crystal, method, remark, result
hexagonal Mg(0001)/cubic Ca(111) interface, r2SCAN+rVV10, -, work of separation 1.21 J/m²; shortest distance across 3.17 Å; contact potential 0.731 eV
trigonal MgCl2(0001)/hexagonal GaN(10-10) interface, r2SCAN+rVV10, -, work of separation 0.290 J/m²; shortest distance across 3.32 Å; interface dipole -0.255 eV
cubic SrF2(111)/tetragonal YPO4(100) interface, r2SCAN+rVV10, -, work of separation 0.961 J/m²; shortest distance across 2.13 Å; interface dipole 0.0688 eV
I4/mmm In(110) on R-3m B6O(01-12), r2SCAN+rVV10, this method failed a lab check: work of separation, work of separation 2.14 J/m²
hexagonal NbN(10-10)/monoclinic Ga2O3(100) interface, r2SCAN+rVV10, this method failed a lab check: work of separation, work of separation 2.27 J/m²
orthorhombic SrSnO3(001)/rhombohedral BaTiO3(11-20) interface, r2SCAN+rVV10, -, work of separation 2.98 J/m²; shortest distance across 2.01 Å; interface dipole 0.417 eV
cubic LuPd(100)/cubic CaO(100) interface, r2SCAN+rVV10, this method failed a lab check: work of separation, work of separation 1.64 J/m²
bcc Li(100)/tetragonal TiAlN2(001) [rock salt (100)] interface, r2SCAN+rVV10, -, work of separation 1.58 J/m²; shortest distance across 2.01 Å; contact potential 1.36 eV
tetragonal TiAl(001)/half-Heusler ThNiSn(100) interface, r2SCAN+rVV10, this method failed a lab check: work of separation, work of separation 3.31 J/m²
cubic Si(100)/cubic MgSe(100) interface, r2SCAN+rVV10, -, work of separation 0.826 J/m²; shortest distance across 2.72 Å; interface dipole 1.33 eV
tetragonal AlInP2(100) [zincblende (110)]/orthorhombic ScAlO3(100) interface, r2SCAN+rVV10, -, work of separation 1.32 J/m²; shortest distance across 1.75 Å; interface dipole 0.683 eV
Pna21 BiInO3(100) on P4mm BaTiO3(110), r2SCAN+rVV10, -, work of separation 2.30 J/m²; shortest distance across 2.01 Å; interface dipole 0.174 eV